1. BiGaGe7O18 (#113): HSE assured HSE06 electron DOS effective mass 0.63 m0, minimum vertical separation between the two lowest conduction bands near the CBM (HSE06, up to 5 eV) 2.19 eV